Computed values

r²SCAN shifted to the HSE06 gap run on BaZr4(AsO4)6 [R-3] finished: refractive index at long wavelengths = 1.71, electronic permittivity = 2.92, refractive index at 589 nm = 1.73, birefringence at long wavelengths = 0.023, birefringence at 589 nm = 0.024, Abbe number = 46
r²SCAN+rVV10 run on C16H18Cl2N2O10Pd [P-1] finished: energy above hull = 190 meV/atom, cohesive energy = 4.82 eV/atom, density = 1.91 g/cm³
r²SCAN+rVV10 run on Sr2LaSe3 [P-3m1] finished: volume = 29.4 Å³/atom
DFT (r2SCAN) run on Sc5Zr2 [C2/c] finished: net moment = 0.00 μB/atom
hybrid DFT (HSE06) run on C15H13N5O [P-1] finished: computed band gap = 4.85 eV
r²SCAN+U run on Cu3O2F2 [P2_1/c] finished: energy of formation = -1.24 eV/atom
r²SCAN+U run on AgCu3Cr4O12 [Im-3] finished: states at the Fermi level per eV per atom of its element (Ag 4d) = 0.33, states at the Fermi level per eV per atom of its element (Cu 3d) = 0.039, states at the Fermi level per eV per atom of its element (Cr 3d) = 0.69, states at the Fermi level per eV per atom of its element (O 2p) = 0.29
r²SCAN+rVV10 run on RbAgB2Cl8 [R-3] finished: mean Bader basin volume (Rb) = 26.3 Å³, mean Bader basin volume (Ag) = 19.7 Å³, mean Bader basin volume (B) = 2.5 Å³, mean Bader basin volume (Cl) = 27.9 Å³